Computed values

ωB97X-D3(BJ) gives gaseous SeO2F2⁺ (doublet, cation of: difluorodioxoselenium) a maximum Hirshfeld N_α − N_β on one O atom of 0.89 and a Hirshfeld spin population on each F atom of 0.00.

ωB97X-D3(BJ) predicts that gaseous TeO2Cl2⁻ (doublet, anion of: dichlorodioxotellurium) has a maximum Hirshfeld N_α − N_β on one O atom of 0.88 and a Hirshfeld spin population on each Cl atom of 0.07.

ωB97X-D3(BJ) gives gaseous ReO3H⁺ (doublet, rearranged, cation of: hydridotrioxorhenium) a maximum Hirshfeld N_α − N_β on one O atom of 0.04 and a Hirshfeld spin population on the H atom of 0.00.

ωB97X-D3(BJ) predicts that gaseous PO2Br⁺ (doublet, cation of: bromodioxophosphorus) has a maximum Hirshfeld N_α − N_β on one O atom of 0.68 and a Hirshfeld spin population on the Br atom of 0.28.